Simulation summary

formula	symmetry	theory	result
Na2KB3O6	C2/c	r²SCAN	energy above the lowest-energy combination of other phases 17 meV per atom
RuLi2Si	F-43m	r²SCAN	E_f -0.33 eV atom⁻¹
Sn2As	P-3m1	r2SCAN+rVV10, from the Fermi surface	average plasma frequency 8.62 eV
orthorhombic TiHo2O5	-	r²SCAN	static ε_r 14.5
LiGeCl3	R-3	r²SCAN	mean atomic volume 26.0 Å3/atom
InLuTe	P4/nmm	r2SCAN+rVV10	density 8.68 g/cc; energy above the lowest-energy combination of other phases 176 meV per atom; cohesive energy (E_coh) 4.13 eV atom⁻¹; total density of states (TDOS) at E_F 0.75 per eV per atom
ordered HgTaSe0.5S1.5	Pc	r2SCAN+rVV10	E_f -0.86 eV atom⁻¹
half-Heusler CdLiAs	-	HSE06	theoretical bandgap energy 0.69 eV